Calculated properties

Calculations on Ba2LuMn3O7 (Pmmm) with DFT-r2SCAN yield a total magnetic moment per atom of 0.98 μB per atom.

With DFT-r2SCAN, we obtain for Ca4NiMoO8 (Cmmm) a total magnetic moment per atom of 0.00 μB per atom.